crystal & space group & system & functional & remark & result \\
\hline
pristine wurtzite ZnO(10$\bar{1}$0) & - & Hf atom (in C6H18HfN3; bonded to 3 N, and to 2 O of the surface) of the adsorbed product of the step Hf(NMe2)4 → Hf(NMe2)3* + NMe2*, 0.75 nm⁻² coverage & r2SCAN ΔSCF on r2SCAN+rVV10 geometries & its lab check passed, but had no case like this; its calibration, in a metal, may not carry over; the product may have lower forms; less sure for a transition metal in a compound & Hf 4f7/2 XPS peak position on a binding-energy scale zeroed at the adsorbate-free surface's vacuum level and calibrated with one measured line 21.22 eV \\
slab model of the tetragonal HfO$_{2}$ (100) surface (P42/nmc, free-standing, 12 cation layers) & - & indexing cell: 3.6 × 3.6 × 5.2 Å, adsorbates: none & r2SCAN+rVV10 & not checked against measurements; it may have no barrier to the lower form; only metastable & d_7,8 (cation layers numbered from the higher-E$_{vac}$ surface) 1.601 Å; d_8,9 (cation layers numbered from the higher-E$_{vac}$ surface) 2.100 Å; d_9,10 (cation layers numbered from the higher-E$_{vac}$ surface) 1.419 Å; d_10,11 (cation layers numbered from the higher-E$_{vac}$ surface) 2.405 Å; d_11,12 (cation layers numbered from the higher-E$_{vac}$ surface) 1.186 Å \\
amorphous SiO$_{2}$ bearing 4.1 OH groups per square nanometer & - & O atom (in C3H7AlO; bonded to C and Al; accepting an H bond from O) of the adsorbed product of the step O-H* + O-AlMe(OiPr)* → (O)2Al(OiPr)* + CH4 (earlier: AlMe2(OiPr) monomer binds at O-H and loses Me as CH4), 0.69 nm⁻² coverage & r2SCAN ΔSCF on r2SCAN+rVV10 geometries & not checked against measurements; one small patch, and a learned potential made the glass; the surface is metastable, as it has a lower form; the product may have lower forms & O 1s binding energy shift relative to O bonded to C and Al in gas-phase AlMe2(OiPr) 0.71 eV; initial-state part of the O 1s shift (relative to O bonded to C and Al in gaseous AlMe2(OiPr)) 1.25 eV; final-state (screening) part of the O 1s shift (relative to O bonded to C and Al in gaseous AlMe2(OiPr)) -0.54 eV \\
clean (0001) surface of ruthenium & - & reaction [C2H5S]* + Hf(NMe2)4 → NMe2* + [C2H5S]Hf(NMe2)3 (Hf(NMe2)4 = tetrakis(dimethylamido)hafnium) at a full inhibitor layer of diethyl sulfide (bound by Et2S → C2H5S* + C2H5*; 2.5 per nm²), less one molecule per cell,, 1.57 nm² periodic slab, gas held at 10 Pa & transition-state theory on optB88-vdW//r2SCAN+rVV10 & not checked against measurements; no saddle was found; the products lie above the transition state; with estimated vibrations & lg(r$_{net}$ / s⁻¹) per site, competing pathways excluded, T = 150 °C -10.9; lg(r$_{net}$ / s⁻¹) per site, competing pathways excluded, T = 250 °C -8.0; lg(r$_{net}$ / s⁻¹) per site, competing pathways excluded, T = 350 °C -6.2 \\
diamond cubic Si & Fd-3m & Mn on Si's site, net spin 4 μB at charge -1 and 5 μB at charge -2 & DD-r2SCAN & - & (-1/-2) thermodynamic transition level above the valence band edge 1.03 eV; (-1/-2) thermodynamic transition level below the conduction band edge 0.12 eV \\
Au & Fm-3m & free-standing 0.99 nm diameter [111] nanowire, 31 atoms per repeat, 300 K, current along the wire & RPBE on rescaled r2SCAN geometries & not checked against measurements & ballistic conductance G$_{b}$ 7.56 G₀; ballistic conductance per unit cross-sectional area 0.742 ×10¹⁵ S/m²; bulk-normalized ballistic conductance per area 0.908; conductivity relative to bulk at the same constant relaxation time 0.536 \\
clean copper (111) surface & - & reaction aniline → NHPh* + H* (dissociative adsorption), lateral cell area of 0.88 nm² & transition-state theory on rev-vdW-DF2//r2SCAN+rVV10 & r2SCAN+rVV10 missed its lab check on barriers & log10 of the rate constant in s⁻¹ from the adsorbed state at 300 °C 2.6; log10 of the rate constant in s⁻¹ from the adsorbed state at 400 °C 4.1 \\
reaction HMe-amd* → Me-amd* + H* on Ni-terminated δ-Ni2Si(100) (axes b < a < c) & - & HMe-amd: N,N'-dimethylacetamidine, Me-amd: N,N'-dimethylacetamidinate & optB88-vdW//rev-vdW-DF2 & the same calculation in rev-vdW-DF2 missed its lab check & intrinsic activation energy of the surface step, from the adsorbed reactant 0.99 eV; transition-state energy referenced to the vapour-phase reactant -1.01 eV \\
tetragonal HfSiO$_{4}$ & I4$_{1}$/amd, no. 141 & V$_{\mathrm{Hf}}$ center, q = -1, S = 1/2, approximately C1 symmetry & DD-PBE0 on HSE06 geometries & this charge is never the stable one & total spin population on the Hf atoms -0.01 electrons; total spin population on the O atoms 1.01 electrons; total spin population on the Si atoms -0.01 electrons \\
AlCl₃* on Al/Rh-terminated RhAl(110) & - & - & detailed balance with unit sticking on rev-vdW-DF2 & this method missed its lab check on binding energies & log10 of the desorption rate constant in s⁻¹ at 200 °C -3.5; log10 of the desorption rate constant in s⁻¹ at 300 °C -0.1; log10 of the desorption rate constant in s⁻¹ at 400 °C 2.3 \\
gas-phase oxidative addition of HI to Ru(CH$_{2}$CHCHCH$_{2}$)(CO)$_{2}$ to form RuH(CH$_{2}$CHCHCH$_{2}$)I(CO)$_{2}$ & - & - & ωB97X-D3(BJ) & a species has a lower, rearranged form; the path may end in a higher isomer of the product & d(I–H) of the broken bond in the product 4.25 Å; Mayer bond order (MBO) of the cleaved I–H bond in the product 0.03; Ru–I internuclear separation for the product's new bond 2.73 Å; BO_Mayer(Ru–I) of the new bond in the product 0.84; Ru–H internuclear separation for the product's new bond 1.59 Å; BO_Mayer(Ru–H) of the new bond in the product 0.78 \\
α-AlF$_{3}$(11$\bar{2}$0) surface & - & reaction Al* + 3 F* + 3 Sn(acac)2(g) → Al vacancy + Al(acac)3(g) + 3 SnF(acac)(g) at a top Al atom (originally bonded to 5 F), A = 1.39 nm² per surface cell & HSE06-D3(BJ)//r2SCAN+rVV10 & r2SCAN+rVV10 missed its lab check on which materials etch & overall ΔE per removed atom 2.05 eV \\
gaseous c-C3F6 & - & name: hexafluorocyclopropane & binary-encounter-Bethe (BEB) theory on Hartree-Fock orbitals with an ωB97M-V threshold & not checked against measurements & Maxwellian EII rate coefficient at kT_e = 2 eV 3.9e-17 m³/s; Maxwellian EII rate coefficient at kT_e = 3 eV 4.4e-16 m³/s; Maxwellian EII rate coefficient at kT_e = 5 eV 4.2e-15 m³/s; Maxwellian EII rate coefficient at kT_e = 10 eV 3.4e-14 m³/s \\
orthorhombic (Pca2_1) ZrO$_{2}$(001) ferroelectric capacitor with Nb(110) electrodes at zero bias & - & body-centred cubic Nb strained onto a film of 8 cation planes, atomically abrupt contacts, single-domain state, zero of polarisation at cubic fluorite & PBEsol with a finer k-mesh on r2SCAN+rVV10 geometries & the same calculation in HSE06 missed its lab check & n-type Schottky barrier with polarisation pointing away from the interface 0.82 eV; electron injection barrier at the electrode to which the polarization points 0.57 eV; hole barrier height for polarization directed away from the interface 3.05 eV; φ$_{Bp}$ at the interface where P points from the film into the electrode 3.29 eV \\
the aqueous cleavage of the Ge-O bond of Ge(OH)2F-OGe(OH)3 (a cluster model of GeO2) by HF with H3O⁺ & - & 3 further explicit waters, etchant at 1 mol/L, its parts already together, associative path & PBE0-D3(BJ)/SMD//B3LYP-D4 & this method missed its lab check; no saddle was found, so a constrained structure stands in for it & ΔG(separated reactants → Ge-O cleavage TS3) at 25 °C 23.3 kJ/mol \\
AlN & - & C$_{\mathrm{i}}$ center, net magnetization 0 μB (q = +4), 1 μB (q = +3) & HISS & one charge is never the lowest (negative U); the same atoms are lower as another defect; an unsure charge correction; such values missed their lab check & ΔE$_{rel}$ at q = +4, initial geometry q = +3 1.59 eV; S (q = +4, from the q = +3 geometry) 21; effective phonon frequency ħΩ for charge state +4 in the +4/+3 configuration coordinate diagram 73 meV; ΔE$_{rel}$ at q = +3, initial geometry q = +4 1.36 eV; S (q = +3, from the q = +4 geometry) 19; effective phonon frequency ħΩ for charge state +3 in the +4/+3 configuration coordinate diagram 68 meV \\
HCO on (131)-oriented C54 TiSi$_{2}$ with a mixed Si/Ti terminating layer (crystal axes chosen so that a < b < c) & - & - & RPBE//rev-vdW-DF2 & the same calculation in rev-vdW-DF2 missed its lab check & formation energy relative to CH$_{4}$(g), H$_{2}$O(g) and H$_{2}$(g) 1.11 eV \\
SiH3F adsorbed on Si-terminated Mo5Si3(110) & - & - & detailed balance with unit sticking on RPBE//rev-vdW-DF2 & the same calculation in rev-vdW-DF2 missed its lab check on binding energies & log10 of the desorption rate constant in s⁻¹ at 200 °C 10.1; log10 of the desorption rate constant in s⁻¹ at 300 °C 11.2; log10 of the desorption rate constant in s⁻¹ at 400 °C 11.9 \\
gas-phase reaction ZnMeEt → ZnHMe + C2H4 & - & - & transition-state theory on r2SCAN-D4//PBE0-D3(BJ) & not checked against measurements & log10(k∞/s⁻¹) at 200 °C -6.7; log10(k∞/s⁻¹) at 300 °C -3.2; log10(k∞/s⁻¹) at 400 °C -0.7 \\
a shorted capacitor of polar (Pca21) Hf0.5Zr0.5O2 (111) between Ru(0001) electrodes & - & 6 cation planes thick, ordered alloy, hcp Ru strained to fit the film, abrupt single-domain model, polarization counted from cubic fluorite, polarized from bottom to top, with one O vacancy just above cation plane 4 from the bottom (by its place in the cubic fluorite), on a site that is fourfold in the bulk, one per 45 Å², neutral cell, planes counted from the interface that the polarization points away from & r2SCAN+rVV10 & not checked against measurements & band shift due to the defect at cation plane 1, relative to E$_{F}$ -0.02 eV; band shift due to the defect at cation plane 2, relative to E$_{F}$ -0.06 eV; band shift due to the defect at cation plane 3, relative to E$_{F}$ -0.12 eV; band shift due to the defect at cation plane 4, relative to E$_{F}$ 0.10 eV; band shift due to the defect at cation plane 5, relative to E$_{F}$ -0.06 eV; band shift due to the defect at cation plane 6, relative to E$_{F}$ -0.02 eV \\
am-InGaZnO$_{4}$ & - & O atom (bonded to 1 In, 1 Ga and 1 Zn; 3.32 Å from the defect) at interstitial H (charge -1; as a hydroxyl; nearest metals Zn at 2.4 Å, Ga at 2.5 Å, Ga at 2.5 Å, In at 2.7 Å and Zn at 3.2 Å) & r²SCAN & not checked against measurements; a learned potential made the glass; metals trap two of the electrons, and in HSE06 such forms are almost never as stable as charge +1; includes a lasting rearrangement of the glass; without the cell's charged background, about 0.2 eV higher per unit of positive charge; with the core hole its sign may differ & O 1s binding energy shift without final-state effects, relative to the O average in the defect-free film -0.57 eV; initial-state O 1s core-level shift (CLS) from the same atom's binding energy in the pristine structure -0.07 eV \\
hexagonal V$_{2}$GeC & P6$_{3}$/mmc, no. 194 & geometry optimized at the r²SCAN level & r2SCAN + SOC & - & average Fermi velocity 4.02 ×10⁵ m/s \\
the gas-phase dissociative electron attachment e⁻ + Ge(OH)(dmamp) → Ge(dmamp)⁻ (rearranged) + OH & - & dmamp: 1-dimethylamino-2-methyl-2-propoxo & ωB97M-V//ωB97X-D3(BJ) & not checked against measurements & thermochemical onset at 0 K 4.34 eV \\
Si$_{0.5}$Ge$_{0.5}$(100)-2×1 capped with one Cl per dimer atom & - & etch step (*Si)SiCl3 + *Ge-Cl → *Si-*Ge + SiCl4(g) (SiCl4 leaving, with a neighbour's Cl; once the site has reacted with 2 Cl2), A = 1.22 nm² per surface cell & transition-state theory on rev-vdW-DF2//r2SCAN+rVV10 & r2SCAN+rVV10 missed its lab check on barriers; includes the strain of a crowded layer; one random arrangement of the alloy & log10(k [s⁻¹]) of the activated step at 25 °C 6.1; log10(k [s⁻¹]) of the activated step at 250 °C 9.1; log10(k [s⁻¹]) of the activated step at 600 °C 10.6 \\